Formula & Symmetry & System & Method & Calculated band gap [eV] & experiment \\
\hline
orthorhombic IrSi & - & +4.5% strain along [010], no Poisson relaxation & LAK & 0.00 & - \\
AlO3Y perovskite & - & biaxially strained by +3% in the (100) plane & DFT-HSE06 & 7.03 & - \\
Rh5Pt intermetallic & Cmmm, #65 & - & AM05 & 0.00 & - \\
As2S2Se & R-3m, #166 & biaxially strained by -0.75% in the (0001) plane & Hartree-Fock & 5.89 & unstrained As2S2Se (amorphous): optical gap = 1.79 eV (298 K, photon energy where absorption coefficient is about 8 cm-1, optical transmission) \\
NiMoF6 & R-3 & +2.4% uniaxial strain along [0001], other dimensions held & DFT-HSE06 & 2.33 & - \\
Kr & Fm-3m, #225 & - & GW (G0W0 from HSE06) & 11.79 & Kr (solid, Fm-3m): band gap = 11.61 eV \\
Bi2O2S & Pnnm, #58 & biaxially strained by +0.5% in the (100) plane & r2SCANh & 1.74 & - \\
C17H13F3O5S & P-1 & - & rVV10 & 1.58 & - \\
ordered RbCuS0.5Te0.5 & Amm2, #38 & uniaxially strained by -3% along [010] & DD-RSH-CAM & 3.36 & - \\
ClGe2H4IK2 & Pm, #6 & - & DFT-r2SCAN & 2.56 & - \\
Ti2C & P-3m1 & on the lattice of Zr2C & DFT-PBEsol & 0.00 & - \\
calcium hydride (CaH2) & Fm-3m, #225 & biaxially strained by -0.5% in the (001) plane & BLYP+D3 & 0.37 & - \\
yttrium titanium tantalum oxide (YTiTaO6) & P4_2nm, #102 & - & DFT-HSE06 & 3.79 & - \\
O6PbSrVZr & F-43m, #216 & - & DFT-r2SCAN & 0.00 & - \\
yttrium bismuth selenide (Y4Bi2Se9) & P-1, #2 & - & evGW0@PBEsol & 2.55 & - \\
Ir3Pt4RhSc4Zn4 & P-43m, #215 & - & DFT-PBEsol & 0.00 & - \\